DFT results

1. thermal ALD of CuAl2 on Al-terminated θ-CuAl2(001) from Cu(hfac)2, then Al(C2H5)3, doses: 10 Pa for 2 s then 100 Pa for 10 s, with 5 s purges, hfac: hexafluoroacetylacetonate: a mean-field microkinetic model on rev-vdW-DF2 (worse than guessing on published processes) (remark: this model missed its lab check; the precursor already loosens a ligand as it lands; the model has no sink for the precursor's carbon, so any that stays limits growth; saturation is unsure, as dense layers rebuild the surface; no growth of CuAl2, with solid Al2O3 favoured; that may be false, as this functional puts deposition too far uphill) net growth per cycle (GPC) of Al at 100 °C 0.00 atoms/nm², net growth per cycle (GPC) of Cu at 100 °C 0.00 atoms/nm², net growth per cycle (GPC) of Al at 200 °C 0.00 atoms/nm², net growth per cycle (GPC) of Cu at 200 °C 0.00 atoms/nm²
2. thermal ALD of Al3Sc on Al/Sc-terminated Al3Sc(111) from Sc(Me-amd)Cp2, then Al(CH3)3, then H2, doses: 10 Pa for 2 s then 100 Pa for 10 s then 100 Pa for 10 s, with 5 s purges, Me-amd: N,N'-dimethylacetamidinate: a mean-field microkinetic model on optB88-vdW//rev-vdW-DF2 (worse than guessing on published processes) (remark: this model missed its lab check; the model has no sink for the precursor's carbon, so any that stays limits growth; saturation is unsure, as dense layers rebuild the surface; no growth of Al3Sc, with solid AlN favoured; that may be false, as this functional puts deposition too far uphill; not yet steady) net growth per cycle (GPC) of Al at 300 °C 0.00 atoms/nm², net growth per cycle (GPC) of Sc at 300 °C 0.00 atoms/nm²
3. thermal ALD of RuAl on Al-terminated RuAl(100) from RuCp2, then AlCl3, then H2, doses: 10 Pa for 2 s then 100 Pa for 10 s then 100 Pa for 10 s, with 5 s purges: a mean-field microkinetic model on rev-vdW-DF2 (worse than guessing on published processes) (remark: this model missed its lab check; the model has no sink for the precursor's carbon, so any that stays limits growth; no growth of RuAl; that may be false, as this functional puts deposition too far uphill; not yet steady) net growth per cycle (GPC) of Al at 200 °C 0.00 atoms/nm², net growth per cycle (GPC) of Ru at 200 °C 0.0071 atoms/nm²
4. Al3Ti-on-Al3Ti(110) thermal ALD (Al termination, Ti(N(CH3)2)4 first, Al(CH3)3 second, H2 third), doses: 10 Pa for 2 s then 100 Pa for 10 s then 100 Pa for 10 s, with 5 s purges: a mean-field microkinetic model on r2SCAN+rVV10//rev-vdW-DF2 (worse than guessing on published processes) (remark: this model missed its lab check; the model has no sink for the precursor's carbon, so any that stays limits growth; saturation is unsure, as dense layers rebuild the surface; no growth of Al3Ti, with solid TiC favoured; that may be false, as this functional puts deposition too far uphill) net growth per cycle (GPC) of Al at 100 °C 0.00 atoms/nm², net growth per cycle (GPC) of Ti at 100 °C 0.00 atoms/nm²
5. thermal ALD of NiAl on Al/Ni-terminated NiAl(110) from NiCl2, then Al(CH3)3, then H2, doses: 10 Pa for 2 s then 100 Pa for 10 s then 100 Pa for 10 s, with 5 s purges: a mean-field microkinetic model on r2SCAN+rVV10//rev-vdW-DF2 (worse than guessing on published processes) (remark: this model missed its lab check; growth from the precursor alone may be false; self-limited growth, off the film's composition; the amount may depend on the film's assumed reach) net growth per cycle (GPC) of Al at 300 °C 4.2 atoms/nm², net growth per cycle (GPC) of Ni at 300 °C 6.1 atoms/nm²
6. thermal ALD recipe for RhAl that doses [RhCl(PF3)2]2 first, AlI3 second and H2 last onto (110)-oriented, Al/Rh-terminated RhAl, doses: 10 Pa for 2 s then 100 Pa for 10 s then 100 Pa for 10 s, with 5 s purges: a mean-field microkinetic model on RPBE//rev-vdW-DF2 (worse than guessing on published processes) (remark: this model missed its lab check; growth from the precursor alone may be false; self-limited growth) net growth per cycle (GPC) of Al at 300 °C 6.4 atoms/nm², net growth per cycle (GPC) of Rh at 300 °C 6.4 atoms/nm²
7. thermal ALD of Al3Ta on Al-terminated Al3Ta(110) from TaCl5, then AlI3, then H2, doses: 10 Pa for 2 s then 100 Pa for 10 s then 100 Pa for 10 s, with 5 s purges: a mean-field microkinetic model on rev-vdW-DF2 (worse than guessing on published processes) (remark: this model missed its lab check; saturation is unsure, as dense layers rebuild the surface; no growth of Al3Ta; that may be false, as this functional puts deposition too far uphill; not yet steady) net growth per cycle (GPC) of Al at 100 °C -0.055 atoms/nm², net growth per cycle (GPC) of Ta at 100 °C 0.028 atoms/nm²
8. thermal ALD of CoAl on Al/Co-terminated CoAl(110) from Co(iPr-amd)2, then Al(CH3)2Cl, then H2, doses: 10 Pa for 2 s then 100 Pa for 10 s then 100 Pa for 10 s, with 5 s purges, iPr-amd: N,N'-diisopropylacetamidinate: a mean-field microkinetic model on r2SCAN+rVV10//rev-vdW-DF2 (worse than guessing on published processes) (remark: this model missed its lab check; the precursor already loosens a ligand as it lands; the model has no sink for the precursor's carbon, so any that stays limits growth; the precursor may be bound too weakly, as this method favours another spin; the slab's lower magnetic state isn't used; self-limited growth) net growth per cycle (GPC) of Al at 400 °C 0.53 atoms/nm², net growth per cycle (GPC) of Co at 400 °C 0.39 atoms/nm²
9. thermal atomic layer deposition of TiAl on the Al-terminated (110) surface of γ-TiAl by sequential exposure to TiI4 and AlH(CH3)2, doses: 10 Pa for 2 s then 100 Pa for 10 s, with 5 s purges: a mean-field microkinetic model on optB88-vdW//rev-vdW-DF2 (worse than guessing on published processes) (remark: this model missed its lab check; some by-products' volatility is assumed; saturation is unsure, as dense layers rebuild the surface; no growth of TiAl, with solid TiC favoured; that may be false, as this functional puts deposition too far uphill; not yet steady) net growth per cycle (GPC) of Al at 100 °C -0.020 atoms/nm², net growth per cycle (GPC) of Ti at 100 °C 0.016 atoms/nm²
10. IrAl thermal ALD on Al/Ir-terminated IrAl(110) using Ir(CH2CHCH2)3 followed by Al(CH3CH(CH2)CH3)3, doses: 10 Pa for 2 s then 100 Pa for 10 s, with 5 s purges: a mean-field microkinetic model on RPBE//rev-vdW-DF2 (worse than guessing on published processes) (remark: this model missed its lab check; the model has no sink for the precursor's carbon, so any that stays limits growth; no growth of IrAl; that may be false, as this functional puts deposition too far uphill) net growth per cycle (GPC) of Al at 400 °C 0.00 atoms/nm², net growth per cycle (GPC) of Ir at 400 °C 0.00 atoms/nm²